We ran PET-OMat-S+D3(BJ) (machine-learned potential) on PbCdBr2I2 [C2/m] and found that its lowest Γ-point phonon frequency excluding acoustic modes (imaginary reported as negative) is 27.64 cm-1.

When tetragonal NbMoPd [P4/nmm, #129] (+2% equibiaxial strain in (001), other strain components zero) is calculated with r2SCAN, the lowest Γ-point phonon frequency excluding acoustic modes (imaginary reported as negative) is 95.63 cm-1.

We ran HSE06 on MgCd2S2Te [P3m1] (+4.5% biaxial strain in the (0001) plane) and found that its lowest Γ-point phonon frequency excluding acoustic modes (imaginary reported as negative) is 37.21 cm-1.

We ran r2SCAN on orthorhombic ordered In0.25Al0.75P0.75As0.25 [Pmm2, #25] (pressure: 3 GPa) and found that its lowest Γ-point phonon frequency excluding acoustic modes (imaginary reported as negative) is 73.65 cm-1, its relative permittivity εr (electronic contribution, averaged over directions) is 7.956 and its zero-frequency electronic refractive index (directional average) is 2.821.

We ran r2SCAN on orthorhombic Ti6Mn3Al2Tl [Cmmm, #65] and found that its lowest Γ-point phonon frequency excluding acoustic modes (imaginary reported as negative) is 95.54 cm-1.

We ran HSE06 on orthorhombic Y2AuAg [Amm2, #38] and found that its lowest Γ-point phonon frequency excluding acoustic modes (imaginary reported as negative) is 79.85 cm-1.

We ran PET-OMAD-S (machine-learned potential) on TiCu2Al [Fm-3m] and found that its lowest Γ-point phonon frequency excluding acoustic modes (imaginary reported as negative) is 132.2 cm-1.

We ran PBEsol on SrMo2O4 [I41/amd] and found that its lowest Γ-point phonon frequency excluding acoustic modes (imaginary reported as negative) is -281.0 cm-1.

When orthorhombic Hf4CN [Cmmm, #65] is calculated with PBEsol, the lowest Γ-point phonon frequency excluding acoustic modes (imaginary reported as negative) is 44.61 cm-1.

When trigonal Si3Ge2Sn [P3m1, #156] is calculated with r2SCAN, the lowest Γ-point phonon frequency excluding acoustic modes (imaginary reported as negative) is 40.46 cm-1.

When brownmillerite barium indium oxide (uniaxial strain ∥ [100]: +1.2%) is calculated with PBEsol, the lowest Γ-point phonon frequency excluding acoustic modes (imaginary reported as negative) is 78.10 cm-1.

We ran LDA on tetragonal CsRbK2OI2 [I4mm, #107] and found that its lowest Γ-point phonon frequency excluding acoustic modes (imaginary reported as negative) is 35.73 cm-1.

We ran SevenNet-l3i5 (machine-learned potential) on CoPd2Ni [P4/mmm] and found that its lowest Γ-point phonon frequency excluding acoustic modes (imaginary reported as negative) is 102.5 cm-1.

When Al3NPAs [Imm2] is calculated with PET-OMat-S (machine-learned potential), the lowest Γ-point phonon frequency excluding acoustic modes (imaginary reported as negative) is 100.7 cm-1.

We ran PET-OMat-S (machine-learned potential) on cubic InCuSn [F-43m, #216] and found that its lowest Γ-point phonon frequency excluding acoustic modes (imaginary reported as negative) is 112.9 cm-1.

When tetragonal Pb4CGe3 [P-4m2, #115] (-1.5% equibiaxial strain in (001)) is calculated with PBEsol, the lowest Γ-point phonon frequency excluding acoustic modes (imaginary reported as negative) is 22.17 cm-1.

When monoclinic CdSbP [C2, #5] (+1.5% [100] uniaxial strain, lateral dimensions fixed) is calculated with r2SCAN, the lowest Γ-point phonon frequency excluding acoustic modes (imaginary reported as negative) is 49.43 cm-1.

We ran r2SCAN on monoclinic Ba2SrPbS4 [P2/m, #10] (in the Ba2SrPbSe4 lattice) and found that its lowest Γ-point phonon frequency excluding acoustic modes (imaginary reported as negative) is -41.21 cm-1, its relative permittivity εr (electronic contribution, averaged over directions) is 5.233 and its zero-frequency electronic refractive index (directional average) is 2.288.

When tetragonal MgYSn2 [P4/mmm, #123] is calculated with PET-OMat-S (machine-learned potential), the lowest Γ-point phonon frequency excluding acoustic modes (imaginary reported as negative) is 81.43 cm-1.

When rhombohedral Y2CBr2 [R-3m, #166] is calculated with BEEF-vdW, the lowest Γ-point phonon frequency excluding acoustic modes (imaginary reported as negative) is 74.02 cm-1.

We ran SevenNet-0 (machine-learned potential) on orthorhombic Ti3Rh2NiGaAl2 [Amm2, #38] and found that its lowest Γ-point phonon frequency excluding acoustic modes (imaginary reported as negative) is 77.46 cm-1.

We ran LDA on tetragonal PbSiAs2 [I-42d, #122] and found that its lowest Γ-point phonon frequency excluding acoustic modes (imaginary reported as negative) is 35.32 cm-1.

When AuAg4Sn [C2/m] is calculated with PBEsol, the lowest Γ-point phonon frequency excluding acoustic modes (imaginary reported as negative) is 58.55 cm-1.

When orthorhombic ordered Mo0.25W0.75 [Immm, #71] (in the TaW3 lattice) is calculated with r2SCAN, the lowest Γ-point phonon frequency excluding acoustic modes (imaginary reported as negative) is 120.0 cm-1.

We ran r2SCAN on monoclinic aluminum orthoniobate [P2/c, #13] (+2% equibiaxial strain in (100), other strain components zero) and found that its lowest Γ-point phonon frequency excluding acoustic modes (imaginary reported as negative) is 144.7 cm-1, its relative permittivity εr (electronic contribution, averaged over directions) is 4.642 and its zero-frequency electronic refractive index (directional average) is 2.155.

We ran rVV10 on trigonal Mo3S5Te [P31m, #157] and found that its lowest Γ-point phonon frequency excluding acoustic modes (imaginary reported as negative) is -81.59 cm-1.

We ran PET-OMat-S (machine-learned potential) on hcp Au [P63/mmc] and found that its lowest Γ-point phonon frequency excluding acoustic modes (imaginary reported as negative) is 36.64 cm-1.

We ran PET-OMAD-S (machine-learned potential) on tetragonal AgCd2AlTe4 [I-42m, #121] (+3% equibiaxial strain in (001)) and found that its lowest Γ-point phonon frequency excluding acoustic modes (imaginary reported as negative) is 34.83 cm-1.

When rhombohedral RbSrCaO6I [R3, #146] (pressure: 10 GPa) is calculated with r2SCAN, the lowest Γ-point phonon frequency excluding acoustic modes (imaginary reported as negative) is 105.5 cm-1, the relative permittivity εr (electronic contribution, averaged over directions) is 3.168, the zero-frequency electronic refractive index (directional average) is 1.780 and the birefringence (ne − no) is -0.005.

When tetragonal RhIn2 [P4/mmm, #123] is calculated with PBEsol, the lowest Γ-point phonon frequency excluding acoustic modes (imaginary reported as negative) is 85.08 cm-1.

When triclinic Si4S7O [P1, #1] is calculated with HSE06, the lowest Γ-point phonon frequency excluding acoustic modes (imaginary reported as negative) is 56.41 cm-1.

When Al7P2As4Sb [R3m] is calculated with PBEsol, the lowest Γ-point phonon frequency excluding acoustic modes (imaginary reported as negative) is 36.42 cm-1, the κl,avg (300 K) is 27.01 W/(m·K), the phonon thermal conductivity perpendicular to the c-axis at 300 K is 32.53 W/(m·K), the κL along the c axis at 300 K is 15.97 W/(m·K) and the orientation-averaged phonon thermal conductivity at 300 K for isotopically pure material is 27.15 W/(m·K).